First-principles data

ordered Sn0.5Ge0.5PO4 in C2/m
functional: DFT-r2SCAN
average volume per atom: 12.2 Å³/atom

scandium titanium rhodium silicide (Sc2TiRh5Si2) in P4/mbm
functional: DFT-r2SCAN
average volume per atom: 15.1 Å³/atom

Ba3Au9Sn2 intermetallic in Immm
functional: DFT-r2SCAN
average volume per atom: 24.6 Å³/atom

palladium gallium antimonide (Pd8Ga2Sb) in C2/m
functional: DFT-r2SCAN
average volume per atom: 15.5 Å³/atom

CaPd4Au8 intermetallic in I4/mmm
functional: DFT-r2SCAN
average volume per atom: 18.2 Å³/atom

MgCrSn4 intermetallic in I4/mcm
functional: DFT-r2SCAN
average volume per atom: 23.2 Å³/atom

potassium gallium oxide (K5GaO4) in Pmmn
functional: DFT-r2SCAN
average volume per atom: 19.5 Å³/atom

ScMgCo4 intermetallic in F-43m
functional: DFT-r2SCAN
average volume per atom: 13.4 Å³/atom